DFT results

Formula & Symmetry & Functional & Result \\
\hline
monoclinic SrCa2F7 & Cm & r2SCAN shifted to the HSE06 gap & refractive index at 589 nm at 24° to the c axis 1.49; refractive index nb at 589 nm 1.50; index of refraction at 27° to the a-axis for a wavelength of 589 nm 2.14 \\
orthorhombic Na2SrWF8 & Pmmm & r2SCAN+U shifted to the HSE06 gap & refractive index at 589 nm for light polarized along a 1.58; refractive index nb at 589 nm 1.55; index of refraction along c at a wavelength of 589 nm 1.56 \\
monoclinic CsTa(PO4)2 & C2/m & r2SCAN shifted to the HSE06 gap & refractive index nb at 589 nm 1.68; refractive index at 589 nm at 32° to the c axis 1.68; index of refraction at 36° to the a-axis for a wavelength of 589 nm 1.70 \\
monoclinic Sr2PmPaS6 & P2_1/c & r2SCAN+rVV10 shifted to the HSE06 gap & index of refraction at 7° to the a-axis for a wavelength of 589 nm 2.49; refractive index at 589 nm approximately along c* 2.51; refractive index nb at 589 nm 2.52 \\
TlAgI2 & I4/mcm & r2SCAN+rVV10 shifted to the HSE06 gap & ordinary-ray index of refraction at a wavelength of 589 nm 2.68; index of refraction along c at a wavelength of 589 nm 2.73 \\
monoclinic C16H15N3O2 & Cc & r2SCAN+rVV10 shifted to the HSE06 gap & refractive index at 589 nm approximately along c* 1.59; refractive index nb at 589 nm 1.93; index of refraction at 8° to the a-axis for a wavelength of 589 nm 2.20 \\
rhombohedral Ca2BiSbO6 & R-3 & r2SCAN shifted to the HSE06 gap with spin–orbit coupling & ordinary-ray index of refraction at a wavelength of 589 nm 2.24; index of refraction along c at a wavelength of 589 nm 2.13 \\
tetragonal RaAl2Se4 & I422 & r2SCAN+rVV10 shifted to the HSE06 gap & ordinary-ray index of refraction at a wavelength of 589 nm 2.25; index of refraction along c at a wavelength of 589 nm 2.32 \\
hexagonal La3NiGaS7 & P6_3 & r2SCAN shifted to the HSE06 gap & ordinary-ray index of refraction at a wavelength of 589 nm 2.57; index of refraction along c at a wavelength of 589 nm 2.60 \\
monoclinic KHgNiCl6 & C2 & r2SCAN+U+rVV10 shifted to the HSE06 gap & index of refraction at 13° to the a-axis for a wavelength of 589 nm 1.69; refractive index at 589 nm at 16° to the c axis 1.90; refractive index nb at 589 nm 2.30 \\
Mg2TaNi3Bi3 & Cc & r2SCAN shifted to the HSE06 gap & refractive index nb at 589 nm 4.34; refractive index at 589 nm approximately along c* 4.46; index of refraction at 8° to the a-axis for a wavelength of 589 nm 4.21 \\
tetragonal Li2PuCl6 & P4_2/mnm & r2SCAN shifted to the HSE06 gap & ordinary-ray index of refraction at a wavelength of 589 nm 1.87; index of refraction along c at a wavelength of 589 nm 1.91 \\
monoclinic TlUBr4 & C2/c & r2SCAN+U shifted to the HSE06 gap & index of refraction along c at a wavelength of 589 nm 1.93; refractive index nb at 589 nm 2.18; refractive index at 589 nm normal to the bc plane 2.21 \\
trigonal Sr3Ga3Ge2NbO14 & P321 & r2SCAN shifted to the HSE06 gap & ordinary-ray index of refraction at a wavelength of 589 nm 1.83; index of refraction along c at a wavelength of 589 nm 1.90 \\
arsenopyrite-type RuSbTe & - & r2SCAN shifted to the HSE06 gap & refractive index nb at 589 nm 4.70; refractive index at 589 nm approximately along c* 4.89; index of refraction at 7° to the a-axis for a wavelength of 589 nm 5.49 \\
monoclinic Ba2V2O7 & C2/m & r2SCAN shifted to the HSE06 gap & index of refraction at 23° to the a-axis for a wavelength of 589 nm 1.85; refractive index nb at 589 nm 1.94; refractive index at 589 nm at 33° to the c axis 1.94 \\